Computed values

- TaWSiC3 in P3m1: optB88-vdW lowest ω_opt(Γ) (< 0 if imaginary) 74.81 1/cm
- NaGaSSe in I212121: SevenNet-0 (machine-learned potential) polycrystalline shear modulus in the Voigt-Reuss-Hill approximation 8.52 GPa, VRH Young's modulus 23.29 GPa, Poisson's ratio from the Hill-averaged bulk and shear moduli 0.366, polycrystalline longitudinal sound velocity 3.471 km/s, S-wave velocity of the polycrystalline material 1.595 km/s, elastic Debye temperature θD 182.4 K
- CuMgSr in P4/nmm: PET-OMAD-S (machine-learned potential) bulk modulus K 31 GPa
- NbWGe2Si2 in Cmmm: DFT (PBEsol) bulk modulus K 190 GPa